potassium nickel sulfide KNi2S2 (#139) by DFT (PBE) -> density 3.96 g/cm³, energy above competing phases 52 meV/atom, cohesive energy 3.91 eV/atom, states at Fermi level 0.95 per eV per atom
Ni6Sn2Si (P-62m) by DFT (r2SCAN) -> density 8.67 g/cm³, energy above competing phases 86 meV/atom, cohesive energy 4.57 eV/atom, states at Fermi level 0.26 per eV per atom
HfNiPb (F-43m) by r²SCAN+rVV10 -> density 12.77 g/cm³, energy above competing phases -46 meV/atom, cohesive energy 5.31 eV/atom
CoAu2O2 (P-3m1) by DFT (r2SCAN) -> density 13.09 g/cm³, cohesive energy 4.16 eV/atom, states at Fermi level 0.52 per eV per atom
Y-Pd-In compound Y2Pd2In (#127) by DFT (r2SCAN) -> density 7.63 g/cm³, energy above competing phases -12 meV/atom, cohesive energy 4.69 eV/atom, states at Fermi level 0.51 per eV per atom
L12 LaPd3 (#221) by DFT (r2SCAN) -> density 10.25 g/cm³, energy above competing phases -60 meV/atom, cohesive energy 4.88 eV/atom, states at Fermi level 0.23 per eV per atom
Sc2MgPo2Te2 (#166) by r²SCAN+rVV10 -> density 6.15 g/cm³, cohesive energy 3.97 eV/atom
FeSi-type PdAl by DFT (r2SCAN) -> density 7.70 g/cm³, energy above competing phases -92 meV/atom, cohesive energy 4.77 eV/atom, states at Fermi level 0.25 per eV per atom; vs measured: PdAl (rhombohedral, R-3): density = 7.75 g/cm³ (298 K, X-ray density, X-ray diffraction)
Cr3Si-type Mo3Sn by DFT (PBEsol) -> density 10.41 g/cm³, states at Fermi level 0.57 per eV per atom
Ba-La-Al compound BaLaAl4 (#191) by DFT (r2SCAN) -> density 3.71 g/cm³, cohesive energy 3.78 eV/atom, states at Fermi level 0.376 per eV per atom
Zr2CSb2 (#164) by DFT (r2SCAN) -> density 6.59 g/cm³, cohesive energy 5.50 eV/atom, states at Fermi level 0.289 per eV per atom
rubidium yttrium selenide RbYSe2 (#166) by r²SCAN+rVV10 -> density 4.56 g/cm³, energy above competing phases -172 meV/atom, cohesive energy 4.68 eV/atom
BiCl3 (Cmcm) by r²SCAN+rVV10 -> density 5.24 g/cm³, cohesive energy 2.85 eV/atom; vs measured: BiCl3 (Pna21): cohesive energy = 951.2 kJ/mol (298.15 K, enthalpy of atomisation at 298 K); BiCl3 (phase not stated): density = 4.75 g/cm³ (298 K)
Sr-Pd compound SrPd3 (#221) by DFT (r2SCAN) -> density 9.08 g/cm³, energy above competing phases 169 meV/atom, cohesive energy 3.89 eV/atom, states at Fermi level 0.66 per eV per atom
SrSn (Cmcm) by DFT (r2SCAN) -> density 4.91 g/cm³, cohesive energy 3.32 eV/atom, states at Fermi level 0.37 per eV per atom; vs measured: density = 5.02 g/cm³ (CrB type, X-ray diffraction)
CaCu5-type SrCu5 by DFT (r2SCAN) -> density 7.16 g/cm³, energy above competing phases 0 meV/atom, cohesive energy 3.59 eV/atom, states at Fermi level 0.47 per eV per atom